Compound; System; Theory; Remark; Quadrupole coupling C_Q of ¹¹⁵In [MHz]
a-InGaZnO4 (cooling rate 3 K/ps); "In atom (bonded to 5 O; 2.65 Å from the defect) at interstitial H (charge -1; as a hydroxyl; nearest metals Ga at 2.4 Å, In at 2.7 Å, Ga at 2.7 Å, In at 2.9 Å and Ga at 3.2 Å)"; LAK on r2SCAN geometries; "such values missed their lab check, which had only other elements; a learned potential made the glass; it may ionize in a larger cell; metals trap two of the electrons, and in HSE06 such forms are almost never as stable as charge +1"; 179